{"compound": "BaY4In5", "space_group": "No. 123", "method": "PET-MAD-S 1.6 (machine-learned potential)", "minimum optical phonon frequency ω_min at the Γ point (imaginary modes negative) [cm-1]": 38.90}
{"compound": "Ga2AlAs3", "space_group": "No. 5", "method": "DFT-PBEsol", "minimum optical phonon frequency ω_min at the Γ point (imaginary modes negative) [cm-1]": 72.49}